Simulation summary

PBE0-D3(BJ) run on gas-phase reaction CoCp(CO)2 → Co(CO)2 + Cp finished: d_min(Co-C) to the leaving ligand in the reactant = 2.056 angstrom, d_max(Co-C) to the leaving ligand in the reactant = 2.095 angstrom, total WMBO to the leaving ligand = 1.05, net Bader charge on the leaving group in the reactant = -0.23 e, unrelaxed electronic dissociation energy = 444 kJ mol⁻¹
PBE0-D3(BJ) run on gas-phase reaction Co(MeCp)(C2H4)2 → Co(C2H4)2 + MeCp finished: d_min(Co-C) to the leaving ligand in the reactant = 2.052 angstrom, d_max(Co-C) to the leaving ligand in the reactant = 2.089 angstrom, total WMBO to the leaving ligand = 1.15, net Bader charge on the leaving group in the reactant = -0.26 e, unrelaxed electronic dissociation energy = 404 kJ mol⁻¹